With LAK, we obtain for the neutral P<sub>W</sub> defect in TaNbWP<sub>3</sub> [P3m1, No. 156] (24-atom supercell, elemental reference states) (remark: doubtful: it includes the strain energy of another functional's geometry) an energy of formation of 3.6 eV.
Calculations on a neutral Ni vacancy in Sc2Ni2In [P4/mbm] (30-atom cell, from the pure elements) with PET-OMat-S (machine-learned potential) yield an energy of formation of 0.9 eV.
Calculations on the neutral V<sub>Nb</sub> defect (site 1 of 4) in Nb<sub>6</sub>AsP<sub>5</sub> [C2, No. 5] (36-atom supercell, elemental reference states) with PBEsol (remark: doubtful: it includes the strain energy of another functional's geometry) yield an energy of formation of 4.9 eV.
With vdW-DF, we obtain for the neutral V<sub>N</sub> defect (site 1 of 2) in Li<sub>16</sub>Nb<sub>2</sub>N<sub>8</sub>O [R-3, No. 148] (27-atom supercell, elemental reference states) an energy of formation of 4.9 eV.
With PBEsol, we obtain for a neutral Al-on-Ga antisite (site 2 of 2) in Ga2AlN3 [Cmc21] (24-atom cell, from the pure elements) an energy of formation of -1.8 eV.
With revPBE+D3(BJ), we obtain for the neutral Rb<sub>Cs</sub> defect in CsRbGa<sub>2</sub>S<sub>4</sub> [C2, No. 5] (32-atom supercell, elemental reference states) (remark: doubtful: it includes the strain energy of another functional's geometry) an energy of formation of 0.1 eV.
Calculations on the neutral V<sub>N</sub> defect (site 1 of 4) in InAl<sub>3</sub>N<sub>4</sub> [P3m1, No. 156] (32-atom supercell, elemental reference states) with PBE+D3(BJ) (remark: doubtful: it includes the strain energy of another functional's geometry) yield an energy of formation of 5.6 eV.
With PBEsol, we obtain for the neutral Sn<sub>Te</sub> defect in Sn<sub>4</sub>S<sub>4</sub>SeTe<sub>3</sub> [R3m, No. 160] (24-atom supercell, elemental reference states) an energy of formation of 0.3 eV.
With PBE, we obtain for a neutral Ti vacancy in rock-salt TiN [Fm-3m] (32-atom cell, Ti-rich) (remark: doubtful: it includes the strain energy of another functional's geometry) an energy of formation of 3.2 eV.
Calculations on the neutral Ti<sub>Mo</sub> defect in TiNbRuMo [F-43m, No. 216] (32-atom supercell, elemental reference states) with PBEsol yield an energy of formation of -0.7 eV.
Calculations on a neutral Zn-on-Cd antisite (site 1 of 2) in MgCd2ZnO4 [Pm] (32-atom cell, from the pure elements) with PBE yield an energy of formation of -0.8 eV.
Calculations on the neutral V<sub>Ge</sub> defect in GeSiN<sub>2</sub>O [Cm, No. 8] (30-atom supercell, elemental reference states) with PET-OMat-S (machine-learned potential) yield an energy of formation of 9.8 eV.
With PBEsol, we obtain for a neutral P vacancy in CaCuP [P63/mmc] (24-atom cell, from the pure elements) an energy of formation of 3.8 eV.
Calculations on the neutral Sc<sub>In</sub> defect in ScZnInO<sub>4</sub> [R3m, No. 160] (28-atom supercell, elemental reference states) with optB88-vdW (remark: doubtful: it includes the strain energy of another functional's geometry) yield an energy of formation of -5.0 eV.
Calculations on the neutral V<sub>Ti</sub> defect (4-fold site) in Ti<sub>8</sub>C<sub>5</sub> [R-3m, No. 166] (Ti-rich environment, 26 atoms per supercell) with PBE (remark: doubtful: it includes the strain energy of another functional's geometry) yield an energy of formation of 6.1 eV.
With PBEsol, we obtain for the neutral V<sub>Ge</sub> defect (site 3 of 3) in Nb<sub>2</sub>Mo<sub>2</sub>Ge<sub>3</sub>Si<sub>5</sub> [Amm2, No. 38] (36-atom supercell, elemental reference states) an energy of formation of 3.1 eV.
Calculations on a neutral H interstitial in Al3GaO6 [R3] (40-atom cell, from the pure elements) with PBE yield an energy of formation of 3.6 eV.
With PET-OMAD-S+D3(BJ) (machine-learned potential), we obtain for a neutral Sn vacancy in SnZnSe2 [R3m] (28-atom cell, from the pure elements) an energy of formation of 1.8 eV.
With r²SCAN, we obtain for the neutral V<sub>Nb</sub> defect in TaNbC<sub>2</sub> [R-3m, No. 166] (28-atom supercell, elemental reference states) an energy of formation of 3.8 eV.
With PET-OMat-S (machine-learned potential), we obtain for the neutral Bi<sub>i</sub> defect in Sr<sub>4</sub>Bi<sub>3</sub> [I-43d, No. 220] (Sr-rich environment, 28 atoms per supercell) an energy of formation of 2.7 eV.
Calculations on the neutral V<sub>As</sub> defect (site 2 of 2) in In<sub>3</sub>PAs<sub>2</sub> [P3m1, No. 156] (24-atom supercell, elemental reference states) with PBEsol (remark: doubtful) yield an energy of formation of 2.3 eV.
Calculations on the neutral V<sub>Ag</sub> defect in B2 ScAg [Pm-3m, No. 221] (Sc-rich environment, 32 atoms per supercell) with revPBE (remark: doubtful: it includes the strain energy of another functional's geometry) yield an energy of formation of 0.9 eV.
Calculations on the neutral Al<sub>In</sub> defect (site 5 of 5) in In<sub>5</sub>AlN<sub>6</sub> [P3m1, No. 156] (36-atom supercell, elemental reference states) with SevenNet-l3i5 (machine-learned potential) yield an energy of formation of -2.8 eV.
Calculations on a neutral O interstitial in Ag3AsO4 [P-43n] (32-atom cell, from the pure elements) with MACE-MPA-0 (machine-learned potential) yield an energy of formation of 0.9 eV.